Calculated properties

LaIrGe in I4_1md, r2SCAN structure | r2SCAN + Boltzmann transport with a constant relaxation time (remark: this method missed its lab check on Hall coefficients for a constant mean free path) | low-field Hall coefficient R0 for H ∥ a at T = 295 K 5.77 ×10⁻¹⁰ m³/C | low-field ordinary Hall coefficient RH at 295 K for B ∥ c -2.29 ×10⁻¹⁰ m³/C | ordinary Hall effect (OHE) coefficient averaged over orientations at 295 K (weak field, negative for electrons) 3.08 ×10⁻¹⁰ m³/C
polar orthorhombic HfO2 (space group Pca2₁), (001) film at 0% biaxial strain, uniform polarization reversal with oxygen crossing the cation planes, through Pbcm | r2SCAN+rVV10 (remark: not checked against measurements) | ΔEsw (switching barrier) 169.9 meV per formula unit | spontaneous polarisation along c, taken as half the switched charge 68.1 μC/cm2
α-Al2O3 in R-3c, lithium at an interstitial site, charge +1, no free-carrier scattering, averaged over directions | PBEsol (partly with r2SCAN force constants) + T-matrix and Boltzmann transport (remark: the same calculation in r2SCAN missed its lab check on dopants that give free carriers; the defect's scattering is probably a little low) | κL at 300 K with 1 × 10¹⁷ defects/cm³ 36.5 W/m-K | κph (T = 300 K, n_def = 1 × 10¹⁸ cm⁻³) 36.4 W/m-K | κph (T = 300 K, n_def = 1 × 10¹⁹ cm⁻³) 36.1 W/m-K | κph (T = 300 K, N_def = 1 × 10²⁰ cm⁻³) 33.6 W/m-K | kL (300 K, defect conc. 1e21 cm⁻³) 24.8 W/m-K
aqueous conversion of [TiCl(H2O)5]³⁺ (octahedral, singlet) to [TiCl(H2O)7]³⁺ (square antiprismatic, singlet), balanced by liquid water | PBE0-D3(BJ)/SMD//B3LYP-D4 with no outer waters (remark: not checked against measurements) | standard Gibbs free energy change at 25 °C 39.4 kJ mol⁻¹